Formula	Space group	Theory	Crystal density [g/cm3]	Formation energy ΔE_cp relative to the most competing phases [meV/atom]	Atomization energy per atom [eV atom⁻¹]	D(E_F) [per eV per atom]
orthorhombic Ba2Ac2GeS3	Pmma, orthorhombic	r²SCAN+rVV10	5.83	27	5.21	0.13